Calculated properties

We ran ωB97M-V/SMD//B3LYP-D4 on aqueous Si-Br bond hydrolysis in the halogen-etched Si model cluster Si(SiH₃)₃-Br (1 further explicit water, in pure water, associative path) (remark: this method missed its lab check; rough, as its top isn't a saddle) and found that its Gibbs energy barrier at 25 °C (largest rise from the reactants or any minimum reached first) is 65.8 kJ/mol and its log10 of the Eyring rate per bond in s⁻¹ (25 °C, in pure water) is 1.3.
When strained SiO₂ cluster model Si(OH)₂O(SiH₂O) (ring), Si-O bond of Si(OH)₂-O, aqueous cleavage by H₃PO₄ with H₃O⁺ (3 further explicit waters, etchant at 1 mol/L, its parts already together, associative path) is calculated with PBE0-D3(BJ)/SMD//B3LYP-D4 (remark: this method missed its lab check), the Gibbs energy barrier at 25 °C (largest rise from the reactants or any minimum reached first) is 30.5 kJ/mol and the log10 of the Eyring rate per bond in s⁻¹ (25 °C, 1 mol/L of preassociated etchant) is 7.4.
When HO₂⁻ attack on the Ti-N bond of Ti(OH)₃-NHTi(OH)₃ in water, with the O-O bond of HO₂⁻ kept intact (cluster model of an oxidised Ti nitride surface) (3 further explicit waters, etchant at 1 mol/L, a path on which the metal first binds the new group) is calculated with r²SCAN-D4/SMD//B3LYP-D4 (remark: this method missed its lab check; the metal has fewer neighbors than in many solids, so may react far more easily than its film; the metal may hold too few waters; ωB97M-V's barriers on metals are below measured ones; forms with a further bridge, which can be much lower, were left out), the Gibbs energy barrier at 25 °C (largest rise from the reactants or any minimum reached first) is 20.4 kJ/mol and the log10 of the Eyring rate per bond in s⁻¹ (25 °C, 1 mol/L of etchant) is 9.2.
We ran r²SCAN-D4/SMD//B3LYP-D4 on the aqueous cleavage of the Ta-O bond of TaO(OH)2-OTaO(OH)2 (a cluster model of Ta2O5) by F⁻ (1 further explicit water, etchant at 1 mol/L, a path on which the metal first binds the new group) (remark: this method missed its lab check; the metal has fewer neighbors than in many solids, so may react far more easily than its film; the metal may hold too few waters; with so few waters the barrier may be far off; ωB97M-V's barriers on metals are below measured ones; forms with a further bridge, which can be much lower, were left out) and found that its Gibbs energy barrier at 25 °C (largest rise from the reactants or any minimum reached first) is 43.8 kJ/mol and its log10 of the Eyring rate per bond in s⁻¹ (25 °C, 1 mol/L of etchant) is 5.1.
When the aqueous cleavage of the Si-O bond of SiH(CH₃)₂-OSiH₃ (a cluster model of a silylated oxide or low-k film) by acid hydrolysis with H₃O⁺ (3 further explicit waters, etchant at 1 mol/L, associative path) is calculated with PBE0-D3(BJ)/SMD//B3LYP-D4 (remark: this method missed its lab check; probably too high, as the hydronium must stay beside the bond), the Gibbs energy barrier at 25 °C (largest rise from the reactants or any minimum reached first) is 87.1 kJ/mol and the log10 of the Eyring rate per bond in s⁻¹ (25 °C, 1 mol/L of etchant) is -2.5.
When the breaking of the silicon–silicon bond in SiH₃-SiH₃ (a molecular model of silicon) by the HF₂⁻ ion in water (1 further explicit water, etchant at 1 mol/L, associative path) is calculated with r²SCAN-D4/SMD//B3LYP-D4 (remark: this method missed its lab check; with so few waters the barrier may be far off), the Gibbs energy barrier at 25 °C (largest rise from the reactants or any minimum reached first) is 87.0 kJ/mol and the log10 of the Eyring rate per bond in s⁻¹ (25 °C, 1 mol/L of etchant) is -2.4.
We ran LC-ωPBE-D3(BJ)/SMD//B3LYP-D4 on the aqueous cleavage of the Ge-O bond of Ge(GeH3)3-OGeH3 (a cluster model of germanium's native oxide) by H2O2 (keeping its O-O bond) (3 further explicit waters, etchant at 1 mol/L, direct path with no adduct) (remark: this method missed its lab check; rough, as its top isn't a saddle) and found that its Gibbs energy barrier at 25 °C (largest rise from the reactants or any minimum reached first) is 108.8 kJ/mol and its log10 of the Eyring rate per bond in s⁻¹ (25 °C, 1 mol/L of etchant) is -6.3.
We ran LC-ωPBE-D3(BJ)/SMD//B3LYP-D4 on the SiF₃-C₂H₅ cluster (modelling a low-k film, as deposited or after a plasma) undergoing Si-C bond cleavage by OH⁻ in water (3 further explicit waters, etchant at 1 mol/L, associative path) (remark: this method missed its lab check) and found that its Gibbs energy barrier at 25 °C (largest rise from the reactants or any minimum reached first) is 141.3 kJ/mol and its log10 of the Eyring rate per bond in s⁻¹ (25 °C, 1 mol/L of etchant) is -12.0.